First-principles data

crystal & system & theory & remark & isotropic hyperfine coupling constant a_iso for ¹¹⁵In [MHz] & ¹¹⁵In dipolar hyperfine coupling T (A∥ = A_iso + 2T) [MHz] \\
\hline
InP & antisite In on the P sublattice, charge +1, spin 3/2, about Td symmetry, nucleus: In with 4 P at 2.55 to 2.57 Å, 6.49 Å from the atom with the most spin, mean of 12 alike & HSE06 & the isotropic part lacks core polarization & 17.4 & 2.40 \\